We ran DFT (PBEsol) on a sheet of In2GaSe2S (remark: doubtful) and found that its ionisation energy is 6.0 eV.